{"compound": "AmLi4Sb2", "space_group": "#166", "method": "r2SCAN", "bulk resistivity times mean free path along the axis where the product is largest [×10⁻¹⁶ Ω m²]": 164, "current spin polarization [%]": 100}